Calculated properties

[BEEF-vdW on rescaled rev-vdW-DF2 geometries] layer of atomic H on the Ni-terminated δ-Ni2Si(100) surface, axes b < a < c, 9.6 H atoms/nm² (remark: the same calculation in rev-vdW-DF2 missed its lab check on pure metals; the clean slab may be magnetic; metastable, as a structure with two adatoms bonded lies lower): mean adsorption energy per adsorbed H atom w.r.t. ½ H2 in the gas phase, negative if exothermic = -0.08 eV